Simulation summary

Compound & Space group & Theory & Average volume per atom [A^3/atom] \\
\hline
CaMgO2 & Fd-3m & rigid-ion Morse (force field) & 12 \\
Zr4GeAlC2 & P-6m2 & SevenNet-l3i5 (machine-learned potential) & 17 \\